Simulation summary

According to HSE06 hybrid DFT, a Si vacancy near the interface of SiO2 on relaxed Si0.5Ge0.5(001) (0.8 Å into the Si0.5Ge0.5 from interface 2, at a site bonded to 1 Ge + 2 O + 1 Si) (remark: one site in one model; includes a wider rearrangement of the stack; this method missed its lab check) has a disproportionation energy U_eff for 2 D^q → D^(q+1) + D^(q−1), q = +1 of 0.09 eV.

According to harmonic transition-state theory on r2SCAN+rVV10//rev-vdW-DF2, the reaction Al(CH3)2Cl* → Al(CH3)2* + Cl* on Al/Co-terminated CoAl(110) precovered with 14.3 Al per nm² (0.91 nm² cell) (remark: the same calculation in rev-vdW-DF2 missed its lab check on clean surfaces' barriers; the slab's lower magnetic state isn't used; further bonds break past the saddle) has a log10 of the probability of reaction per surface impingement from the gas at 300 °C of 0.0.

According to harmonic transition-state theory on RPBE//rev-vdW-DF2, Si2H6* → SiH3SiH2* + H* on the Si-terminated NbSi2(10-12) surface with 7.8 CH3/nm² preadsorbed (1.53 nm² cell) (remark: the surface itself rearranges; the layer rearranges into a higher form than its reference, and a lower one may exist; may include a further rebuilding of the surface; only an estimate, as no saddle converged) has a log10 of the reverse rate constant in s⁻¹ at 300 °C, per site at unit coverages of 5.0.

According to r2SCAN meta-GGA, an O atom (bonded to 1 In, 1 Ga and 1 Zn; 2.03 Å from the defect) at interstitial H (charge +1; as a hydroxyl; nearest metals Zn at 2.5 Å, In at 2.5 Å, In at 2.8 Å, In at 2.9 Å and Ga at 2.9 Å) in amorphous In-Ga-Zn oxide (In:Ga:Zn = 3:1:2) (remark: not checked against measurements; a learned potential made the glass; without the cell's charged background, about 0.2 eV higher per unit of positive charge; with the core hole its sign may differ) has an initial-state O 1s core-level shift (CLS) from the mean O binding energy in the defect-free film of -0.07 eV and an initial-state ΔBE(O 1s) vs. the same atom without the defect of 0.21 eV.

According to ωB97M-V//r2SCAN+rVV10, the ligand transfer O* + NbCl5 → O-NbCl4* + Cl*, which hands Cl to a top Al atom (originally bonded to 3 O) on adsorbate-free amorphous Al2O3 (1.11 nm² cell) (remark: not checked against measurements; a higher saddle may lie on the way; a ligand has nearly transferred in the adsorbed state; one patch of a glass that a learned potential made) has an energy barrier from the adsorbed state of 0.79 eV.

According to HSE06 ΔSCF, an O atom (bonded to 4 Hf at 2.05 to 2.80 Å; 3.6 Å from the defect's centre; 3.4 Å into the amorphous HfO2 from the interface) at an O vacancy with added 2 F (charge 0; 0.2 Å into the amorphous HfO2 from the interface) in a stack of amorphous HfO2 on amorphous InGa3Zn2O8 (remark: atoms' shifts narrowly missed their lab check; one small model of the interface; includes a wider rearrangement of the stack; a lower structure may be missing) has a change in the same atom's O 1s binding energy on introducing the defect of -0.50 eV.

According to r2SCAN+rVV10, a substrate-free ZrO2 film with a thickness of 10 cation layers, cut parallel to the (111) plane of the polar Pca21 crystal (polar axis c, with 1 × (OH⁻ added on the positive face and H⁺ added on the negative face) per 46 Å² cell) (remark: not checked against measurements; the bare film is only metastable; sensitive to the arrangement of H) has an ionization potential change ΔI compared with the bare slab (bulk valence band top to vacuum level, both faces averaged) of -0.76 eV.

At the r2SCAN meta-GGA level, Be-doped BP (F-43m, 6.7×10²⁰ cm⁻³, 1.56% of B sites substituted) (periodic array of neutral dopants, at the undoped r2SCAN lattice, no spin-orbit coupling) (remark: the same calculation in HSE06 missed its lab check) shows a Drude effective mass for an equal density of holes in the rigid bands of the undoped host of 0.394 m0 and a bare plasma energy for the same number of holes in the rigid bands of the undoped host of 1.53 eV.

At the r2SCAN meta-GGA level, lanthanum substituting for hafnium neighboring a copper interstitial defect in monoclinic hafnium oxide (in its lowest form at each charge) (remark: not checked against measurements) shows a (+2/+1) defect level above the top of the valence band of 0.57 eV, a linear pressure coefficient of ε(+2/+1) − E_VBM of -10 meV/GPa and a linear pressure coefficient of E_CBM − ε(+2/+1) of 15 meV/GPa.

According to RPBE//rev-vdW-DF2, RuO2 on the Al/Ru-terminated (110) surface of RuAl (remark: the same calculation in rev-vdW-DF2 missed its lab check on binding energies) has a ΔG_ads (harmonic approximation, 200 °C, 10 Pa) of -2.31 eV, a ΔG_ads (harmonic approximation, 300 °C, 10 Pa) of -2.03 eV and a ΔG_ads (harmonic approximation, 400 °C, 10 Pa) of -1.75 eV.

At the PBE0-D3(BJ)//ωB97X-D3(BJ) level, the gas-phase protolysis SiH(CH3)3 + CH3C(O)OH → Si(CH3)3(OC(CH3)(O)) + H2 (remark: the same calculation in ωB97M-V missed its lab check on activation energies) shows an activation enthalpy at 298 K relative to the separated reactants on the singlet surface of 99.3 kJ/mol.

According to r2SCAN molecular dynamics, the Se knock-on in tungsten diselenide (WSe2) (2H polytype, bonded to 3 W, 150-atom cell at 0 K, at r2SCAN+rVV10's lattice, kicked about 3° off [0001], 47° from pointing at a bonded neighbour, on a line that passes 0.2 Å from the Se atom 3.3 Å ahead) has a maximum kinetic energy of any atom other than the PKA at a recoil energy of 6.91 eV of 1.1 eV, a maximum kinetic energy of any atom other than the PKA at a recoil energy of 11.9 eV of 1.8 eV, a maximum kinetic energy of any atom other than the PKA at a recoil energy of 20.6 eV of 3.4 eV, a maximum kinetic energy of any atom other than the PKA at a recoil energy of 24.8 eV of 5.6 eV, a maximum kinetic energy of any atom other than the PKA at a recoil energy of 29.7 eV of 9.7 eV and a maximum kinetic energy of any atom other than the PKA at a recoil energy of 35.7 eV of 15.4 eV.

At the r2SCAN+rVV10 level, a ferroelectric o-phase (Pca21) ZrO2 (001) layer between two grounded Ti-terminated TiN (111) contacts (8 cation planes thick, rock-salt TiN strained to fit the film, abrupt single-domain model, polarization counted from cubic fluorite, with 1/2 H added for each outermost cation at its top interface) (remark: not checked against measurements; a band edge is near the Fermi level in r2SCAN+rVV10, so carriers may spill into the film; electrons in the film probably pin an interface's barrier) shows an average electron barrier of the two contacts, poled up minus poled down of 0.29 eV.

At the harmonic transition-state theory on optB88-vdW//rev-vdW-DF2 level, the reaction CH3* → CH2* + H* on Si-terminated tetragonal MoSi2(112) precovered with 6.5 CH3 per nm² (1.24 nm² cell) (remark: the same calculation in rev-vdW-DF2 missed its lab check on clean surfaces' barriers; the surface itself rearranges; the layer rearranges into a higher form than its reference, and a lower one may exist; the layer has a lower arrangement that the search missed; may include a further rebuilding of the surface) shows a log10(k_1/s⁻¹), forward step, T = 200 °C of 7.6, a log10(k_1/s⁻¹), forward step, T = 300 °C of 8.5 and a log10(k_1/s⁻¹), forward step, T = 400 °C of 9.0.

According to dielectric-dependent r2SCAN hybrid on r2SCAN geometries, Cu interstitial at the perfect screw dislocation in cadmium telluride (CdTe) [#216] (Burgers vector 1/2⟨110⟩, line along ⟨110⟩, core structure: shuffle set, in the middle of a six-membered ring, one defect per 18.5 Å of line) (remark: the same calculation in r2SCAN missed its lab check in Si; the core shifts or is rebuilt, so it depends on the defects' spacing) has a segregation energy to the dislocation for charge state +1, sign chosen so that positive means attraction of 0.69 eV.

According to r2SCAN meta-GGA, an O vacancy with added F near the interface of amorphous HfO2 on amorphous SiO2 (2.7 Å into the amorphous HfO2 from interface 1) (remark: one site in one model; shallow levels aren't counted; includes a wider rearrangement of the stack) has a most stable defect charge state with the Fermi energy at the amorphous HfO2 valence-band edge of 1 e and a stable charge state with the Fermi level at the conduction band minimum of a-HfO2 of -1 e.

At the r2SCAN with a full core hole level, an O atom (neighbours Ga at 1.87 Å (which has 4 O), Ga at 1.99 Å (5 O), In at 2.06 Å (4 O); 3.91 Å from the defect) at an O vacancy (charge 0; the missing O was bonded to 3 Ga; nearest metals Ga at 1.4 Å, Ga at 1.9 Å, Ga at 2.3 Å, In at 3.4 Å and Ga at 3.7 Å) in a-InGaO (In:Ga = 1:1) (1 eV broadening, energy scale calibrated to ZnO's measured peak) (remark: such values missed their lab check; a learned potential made the glass) shows a photon energy at which the O K-edge absorption cross section first reaches 0.25 Mb of 531.98 eV, a center of mass of the O K-edge XAS spectrum between 528 and 548 eV of 538.92 eV, a location of the 1st of 5 maxima in the O K-edge absorption cross-section of 533.8 eV, an energy of the 2nd of 5 peaks in the O K-edge XANES of 536.2 eV, an O K-edge absorption peak energy (3rd of 5 peaks) of 538.1 eV and a position of the 4th of 5 absorption peaks at the O K edge of 540.4 eV.

At the r2SCAN meta-GGA level, La on Hf's site near the interface of amorphous HfO2 on amorphous InGaZn4O7 (0.8 Å into the amorphous HfO2 from interface 1, at a site bonded to 5 O) (remark: one site in one model; shallow levels aren't counted) shows a most stable defect charge state with the Fermi energy at the amorphous InGaZn4O7 valence-band edge of 1 e and a stable charge state with the Fermi level at the conduction band minimum of a-InGaZn4O7 of -1 e.

According to r2SCAN meta-GGA, a Zn atom (bonded to 4 O; 3.83 Å from the defect) at an O vacancy holding one H (charge -1; as H on metal; the missing O was bonded to 1 Ga and 3 Zn; nearest metals Ga at 1.7 Å, Zn at 1.8 Å, Zn at 2.3 Å, Zn at 2.6 Å and Zn at 3.1 Å) in a-GaZnO (Ga:Zn = 1:5) (remark: not checked against measurements; a learned potential made the glass; it may ionize in a larger cell; metals trap two of the electrons, and in HSE06 such forms are almost never as stable as charge +1; without the cell's charged background, about 0.2 eV higher per unit of positive charge; with the core hole its sign may differ) has an initial-state Zn 1s core-level shift (CLS) from the mean Zn binding energy in the defect-free film of 0.29 eV and an initial-state ΔBE(Zn 1s) vs. the same atom without the defect of -0.07 eV.

According to r2SCAN meta-GGA, carbon substituting for oxygen in hexagonal lanthanum oxide [#164] (net spin 0 μB at charge +4 and 1 μB at charge +3, in a metastable form at charge +4) (remark: one charge is never the lowest (negative U); from an extrapolated curve; such barriers missed their lab check, and real ones can be far lower) has a classical electron capture barrier at charge +4 from the configuration coordinate diagram of 0.35 eV.

According to r2SCAN on r2SCAN+rVV10 geometries, a Si atom (bonded to 2 F, and to O of the surface) of intact adsorbed SiF2 on low-cristobalite SiO2 (101) facet carrying trimethylsilyloxy groups at 2.4/nm² and OH at 2.4/nm² (coverage 0.61 per nm²) (remark: one of several forms of this termination; at best metastable, as a reacted form is lower) has a ground-state Bader charge of Si of 1.73 e, a Bader atomic charge q(Si) in the core-hole final state, hole charge counted of 2.13 e and a change in adsorbate Bader electron population from the ground state to the core-hole state (overestimates electron transfer) of 0.30.

According to r2SCAN meta-GGA, a Zn atom (bonded to 4 O; 3.32 Å from the defect) at an O vacancy holding one H (charge -1; as H on metal; the missing O was bonded to 1 Ga and 2 Zn; nearest metals Zn at 1.4 Å, Ga at 1.6 Å, Zn at 2.3 Å, Zn at 3.2 Å and Zn at 3.3 Å) in a-GaZnO (Ga:Zn = 1:2) (remark: not checked against measurements; a learned potential made the glass; metals trap two of the electrons, and in HSE06 such forms are almost never as stable as charge +1; without the cell's charged background, about 0.2 eV higher per unit of positive charge; with the core hole its sign may differ) has an initial-state Zn 1s core-level shift (CLS) from the mean Zn binding energy in the defect-free film of -0.10 eV and an initial-state ΔBE(Zn 1s) vs. the same atom without the defect of 0.05 eV.

According to rev-vdW-DF2, the band of the skeletal bend at C bonded to two C, Mo and N (mixed with the symmetric Mo-N stretch of NH bonded to C and two Mo; the 3rd highest in wavenumber of 3 such; one mode per cell) at the reacting site after the step aniline → NHPh* + H* (aniline dissociates at a bond to H) on bare Mo(110) (1.1 nm² cell) (remark: such values missed their lab check in r2SCAN+rVV10; the product may have lower forms) has a harmonic frequency of 460 cm⁻¹.

According to r2SCAN ΔSCF on r2SCAN+rVV10 geometries, a surface Mg atom (bonded to 4 O, and to F of the adsorbate; 0.1 Å below the adsorbate-free surface's top heavy atom; one of 2 alike) beside the adsorbed product of the step WF6 → WF5* + F* on bare MgO(100) (coverage 0.71 per nm²) (remark: its lab check passed, but had no case like this; the product may have lower forms) has a Mg 2p3/2 core-level shift with respect to the substrate line of 1.19 eV, a Mg 2p3/2 CLS in the initial-state approximation, relative to the substrate peak of 0.87 eV and a final-state (screening) contribution to the Mg 2p3/2 binding energy shift from the substrate line of 0.32 eV.

According to DFT (PBEsol), the band of the rock of CH3 bonded to two Rh (2 modes per cell) at the reacting site after the step OMe* → O* + CH3* (earlier: OMe is adsorbed alone) on bare Rh(111) (1.0 nm² cell) (remark: such values missed their lab check in r2SCAN+rVV10; the product may have lower forms) has an intensity-weighted harmonic frequency ΣI_iω_i/ΣI_i of 643 cm⁻¹.

According to r2SCAN meta-GGA, tantalum trialuminide (TaAl3) [#139] (D022 structure, under a constant hydrostatic pressure of 8 GPa, in tension along [001], other stresses relaxed, stress and strain counted from the hydrostatic state) (remark: past the first instability in r2SCAN) has a true stress at 17.5% elongation of 37.7 GPa, a true stress at 20% elongation of 39.7 GPa, a true stress at 22.5% elongation of 41.1 GPa, a true stress at 25% elongation of 41.8 GPa, a true stress at 27.5% elongation of 42.0 GPa and a true stress at 30% elongation of 41.8 GPa.

At the transition-state theory on PBEsol with r2SCAN+rVV10's prefactor level, Hf/Cu(111) (single adatom, B step, triangular microfacet) (remark: the same calculation in r2SCAN+rVV10 missed its lab check on barriers; the adatom is metastable, as it's lower once it enters or rearranges the surface; only a scale, as the barrier is under 3 kT) shows an on-terrace surface-diffusion hopping rate per path at 25 °C of 1.8e+11 s⁻¹, an on-terrace surface-diffusion hopping rate per path at 100 °C of 2.8e+11 s⁻¹, an on-terrace surface-diffusion hopping rate per path at 250 °C of 4.6e+11 s⁻¹ and an on-terrace surface-diffusion hopping rate per path at 400 °C of 6.1e+11 s⁻¹.

At the r2SCAN meta-GGA level, iridium substituting for silicon in dinickel silicide (Ni2Si) [#62] (rich limits set by the pure elements or spontaneous vacancies, ignoring other compounds) (remark: not checked against measurements) shows a dissolution energy of Ir from bulk Ir (Ni-rich) of 1.09 eV and a dissolution energy of Ir from bulk Ir (Si-rich) of 2.67 eV.

At the LAK with a full core hole on r2SCAN geometries level, an O atom (neighbours Ga at 1.77 Å (which has 4 O), Zn at 1.89 Å (3 O), Zn at 1.97 Å (4 O); 2.94 Å from the defect) at an O vacancy (charge +2; the missing O was bonded to 3 Ga; nearest metals Ga at 2.3 Å, Ga at 2.3 Å, Ga at 2.9 Å, Zn at 3.0 Å and Ga at 3.0 Å) in amorphous In-Ga-Zn oxide (In:Ga:Zn = 1:4:1) (1 eV broadening, energy scale calibrated to ZnO's measured peak) (remark: such values missed their lab check; a learned potential made the glass; includes a lasting rearrangement of the glass) shows a photon energy at which the O K-edge absorption cross section first reaches 0.25 Mb of 531.97 eV, a center of mass of the O K-edge XAS spectrum between 528 and 548 eV of 538.52 eV, a location of the 1st of 4 maxima in the O K-edge absorption cross-section of 534.4 eV, an energy of the 2nd of 4 peaks in the O K-edge XANES of 537.1 eV, an O K-edge absorption peak energy (3rd of 4 peaks) of 539.1 eV and a position of the 4th of 4 absorption peaks at the O K edge of 543.4 eV.

At the HSE06 hybrid DFT level, scandium substituting for gallium in Al1 Ga1 Sb2 [#115] (an ordered alloy) shows a nearest-neighbour distance d_NN of Sc (neighbour: Sb), charge 0 of 2.80 Å and a Δr(Sc) from the lattice site, q = 0 of 0.04 Å.

At the RPBE//r2SCAN+rVV10 level, the reaction YI2* + F* + HI(g) → YI3* + HF(g) at a top Y atom (originally bonded to 8 F) on (010) YF3 (1.66 nm² cell) (remark: not checked against measurements) shows a reaction energy of ligand uptake of 0.63 eV.

According to ωB97M-V/SMD//B3LYP-D4 with 12 explicit outer waters, [Sn(CH3N5)(OH)(H2O)2]⁺(aq) + CH2N5⁻(aq) ⇌ [Sn(CH2N5)(CH3N5)(OH)](aq) + 2 H2O (ligand, in any protonation state: 5-aminotetrazolate) (remark: this method missed its lab check; the method's mean absolute error on like measurements is 2.5 log units) has a log10 of the complex formation constant at 25 °C of 5.4 and a standard Gibbs energy of reaction (Δ_rG°) at 25 °C of -30.5 kJ/mol.